Calculated properties

crystal; symmetry; case; theory; peak n-type ZT at 600 K with the lattice thermal conductivity scaled from 300 K
CuAl3As2Se2; P-4m2; -; derived from AMSET without the carriers' screening of phonons (r2SCAN's bands fitted to HSE06's, with spin-orbit coupling), and from the phonons' Boltzmann equation (r2SCAN); 0.272
stannite CuZn2GaSe4; I-42m, #121; -; derived from AMSET without the carriers' screening of phonons (r2SCAN's bands fitted to HSE06's, with spin-orbit coupling), and from the phonons' Boltzmann equation (r2SCAN); 0.0741
NaCuSe2; P21/c; temperature: 600, bands: hse06, carriers: electrons, doping: 19; derived from AMSET without the carriers' screening of phonons (r2SCAN's bands fitted to HSE06's, with spin-orbit coupling), and from the phonons' Boltzmann equation (r2SCAN+rVV10); 0.749
ZnBeTe2; I-42d, #122; temperature: 600, bands: hse06, carriers: electrons, doping: 19; derived from AMSET without the carriers' screening of phonons (r2SCAN's bands fitted to HSE06's, with spin-orbit coupling), and from the phonons' Boltzmann equation (r2SCAN+rVV10); 0.201
Bi2Se3; Pnma, #62; -; derived from AMSET without the carriers' screening of phonons (r2SCAN's bands fitted to HSE06's, with spin-orbit coupling), and from the phonons' Boltzmann equation (r2SCAN+rVV10); 0.473
ZnGaAsS; R3m; -; derived from AMSET without the carriers' screening of phonons (r2SCAN's bands fitted to HSE06's, with spin-orbit coupling), and from the phonons' Boltzmann equation (r2SCAN); 0.0373
AgZnInS3; Cm, #8; -; derived from AMSET without the carriers' screening of phonons (r2SCAN's bands fitted to HSE06's, with spin-orbit coupling), and from the phonons' Boltzmann equation (r2SCAN+rVV10); 0.256
AgMg2AlS4; I-42m; -; derived from AMSET without the carriers' screening of phonons (r2SCAN's bands fitted to HSE06's, with spin-orbit coupling), and from the phonons' Boltzmann equation (r2SCAN); 0.1107
BaLaCuTe3; Pnma, #62; -; derived from AMSET without the carriers' screening of phonons (r2SCAN's bands fitted to HSE06's, with spin-orbit coupling), and from the phonons' Boltzmann equation (r2SCAN+rVV10); 0.294
Mg2HgS3; Fdd2; -; derived from AMSET without the carriers' screening of phonons (r2SCAN's bands fitted to HSE06's, with spin-orbit coupling), and from the phonons' Boltzmann equation (r2SCAN+rVV10); 0.183
Cd2SiS4; I-42m, #121; -; derived from AMSET without the carriers' screening of phonons (r2SCAN's bands fitted to HSE06's, with spin-orbit coupling), and from the phonons' Boltzmann equation (r2SCAN); 0.076
Th2N2S; P-3m1, #164; -; derived from AMSET without the carriers' screening of phonons (r2SCAN's bands fitted to HSE06's, with spin-orbit coupling), and from the phonons' Boltzmann equation (r2SCAN+rVV10); 0.0362
Cu2ZnIn2S5; Cm, #8; -; derived from AMSET without the carriers' screening of phonons (r2SCAN's bands fitted to HSE06's, with spin-orbit coupling), and from the phonons' Boltzmann equation (r2SCAN); 0.095
Be2Sn2As3P; C2, #5; -; derived from AMSET without the carriers' screening of phonons (r2SCAN's bands fitted to HSE06's, with spin-orbit coupling), and from the phonons' Boltzmann equation (r2SCAN+rVV10); 0.134
CuGaSiSe4; I-4, #82; -; derived from AMSET without the carriers' screening of phonons (r2SCAN's bands fitted to HSE06's, with spin-orbit coupling), and from the phonons' Boltzmann equation (r2SCAN); 0.122
AgMg2InSe4; Pmn21, #31; temperature: 300; derived from AMSET without the carriers' screening of phonons (r2SCAN's bands fitted to HSE06's, with spin-orbit coupling), and from the phonons' Boltzmann equation (r2SCAN+rVV10); 0.245
HgCd4Ga2Se8; I-4m2, #119; temperature: 600, bands: hse06, carriers: electrons, doping: 19; derived from AMSET without the carriers' screening of phonons (r2SCAN's bands fitted to HSE06's, with spin-orbit coupling), and from the phonons' Boltzmann equation (r2SCAN+rVV10); 0.213
Ca3Al2P4; C2/c, #15; -; derived from AMSET without the carriers' screening of phonons (r2SCAN's bands fitted to HSE06's, with spin-orbit coupling), and from the phonons' Boltzmann equation (r2SCAN+rVV10); 0.177
Al2CO; R-3m, #166; -; derived from AMSET without the carriers' screening of phonons (r2SCAN's bands fitted to HSE06's, with spin-orbit coupling), and from the phonons' Boltzmann equation (r2SCAN); 0.0224
CdTe; -; temperature: 300; derived from AMSET without the carriers' screening of phonons (r2SCAN's bands fitted to HSE06's, with spin-orbit coupling), and from the phonons' Boltzmann equation (r2SCAN+rVV10); 0.114
PS2; P21; -; derived from AMSET without the carriers' screening of phonons (r2SCAN's bands fitted to HSE06's, with spin-orbit coupling), and from the phonons' Boltzmann equation (r2SCAN+rVV10); 0.528
BaSr2AlO4F; I4/mcm, #140; -; derived from AMSET without the carriers' screening of phonons (r2SCAN's bands fitted to HSE06's, with spin-orbit coupling), and from the phonons' Boltzmann equation (r2SCAN); 0.107
Bi2TeS2; R-3m, #166; temperature: 300; derived from AMSET without the carriers' screening of phonons (r2SCAN's bands fitted to HSE06's, with spin-orbit coupling), and from the phonons' Boltzmann equation (r2SCAN+rVV10); 0.251
Cd2ZnTe3; Cc, #9; -; derived from AMSET without the carriers' screening of phonons (r2SCAN's bands fitted to HSE06's, with spin-orbit coupling), and from the phonons' Boltzmann equation (r2SCAN+rVV10); 0.152
HgBeS2; I-42d, #122; -; derived from AMSET without the carriers' screening of phonons (r2SCAN's bands fitted to HSE06's, with spin-orbit coupling), and from the phonons' Boltzmann equation (r2SCAN); 0.144
MgBeSi2P4; I-4, #82; -; derived from AMSET without the carriers' screening of phonons (r2SCAN's bands fitted to HSE06's, with spin-orbit coupling), and from the phonons' Boltzmann equation (r2SCAN); 0.0764
stannite CuZn2GaS4; -; -; derived from AMSET without the carriers' screening of phonons (r2SCAN's bands fitted to HSE06's, with spin-orbit coupling), and from the phonons' Boltzmann equation (r2SCAN+rVV10); 0.035
CuCd2AlSe2S2; Cm, #8; -; derived from AMSET without the carriers' screening of phonons (r2SCAN's bands fitted to HSE06's, with spin-orbit coupling), and from the phonons' Boltzmann equation (r2SCAN+rVV10); 0.2
ottemannite Sn2S3; Pnma; -; derived from AMSET without the carriers' screening of phonons (r2SCAN's bands fitted to HSE06's, with spin-orbit coupling), and from the phonons' Boltzmann equation (r2SCAN+rVV10); 0.695
HgBeTe2; I-42d, #122; -; derived from AMSET without the carriers' screening of phonons (r2SCAN's bands fitted to HSE06's, with spin-orbit coupling), and from the phonons' Boltzmann equation (r2SCAN+rVV10); 1.069
Na2ZnO2; P21/c, #14; -; derived from AMSET without the carriers' screening of phonons (r2SCAN's bands fitted to HSE06's, with spin-orbit coupling), and from the phonons' Boltzmann equation (r2SCAN); 0.0554
ordered SrSe0.5S0.5; R-3m, #166; -; derived from AMSET without the carriers' screening of phonons (r2SCAN's bands fitted to HSE06's, with spin-orbit coupling), and from the phonons' Boltzmann equation (r2SCAN); 0.124